The Ir-H pair (Ir on Cu's site and interstitial H) in Cu in Fm-3m (108-site supercell, 1.74 Å apart, sharing 4 host neighbours, H beside 5 Cu) was studied in DFT-r2SCAN, where its change in relaxation volume upon pair formation equals 0.4 Å^3, its greatest distance moved by a host atom equals 0.09 Å, its net Bader charge of iridium equals -0.63 e, its minimum Ir-Cu distance equals 2.55 Å, its offset Δr(Ir) from the lattice site equals 0.03 Å and its net Bader charge of hydrogen equals -0.20 e.